DFT results

Q: What does HSE06 give for ZrAuZnSn in Pmmm (remark: doubtful: it includes the strain energy of another functional's geometry)?
A: The enthalpy of formation is -0.45 eV/atom.

Task: estimate the r2SCAN result for As$_{2}$In$_{6}$P$_{3}$Sb in P3m1.
Answer: enthalpy of formation -0.32 eV/atom

Q: What does PBEsol give for Ag$_{2}$GeS$_{2}$Se in Cmc2$_{1}$?
A: The enthalpy of formation is -0.21 eV/atom.

Task: estimate the r2SCAN+D3(BJ) result for MoS$_{4}$W in Amm2.
Answer: enthalpy of formation -1.03 eV/atom

Q: What does rSCAN give for AlNiPtZn in I$\bar{4}$m2 (remark: doubtful: it includes the strain energy of another functional's geometry)?
A: The enthalpy of formation is -0.67 eV/atom.

Q: What does MACE-MPA-0 (machine-learned potential) give for In4PAsSb2 in I-42m?
A: The enthalpy of formation is -0.15 eV/atom.

Q: What does HSE06 give for CdHg4Se5 in I-4?
A: The enthalpy of formation is -0.40 eV/atom.

Q: What does PBEsol give for CdHgS$_{3}$Zn in Imm2?
A: The enthalpy of formation is -0.54 eV/atom.